| Formula | Symmetry | Functional | Width of hyperbolic range [eV] | Mean interband ε2 from 800 to 2500 nm |
|---|---|---|---|---|
| orthorhombic Y₂Rh₂CuSi₃ | Amm2, No. 38 | r2SCAN | 0.00 | 28 |
| hexagonal Mg₁₅Zr | P-6m2, No. 187 | r2SCAN | 0.00 | 76 |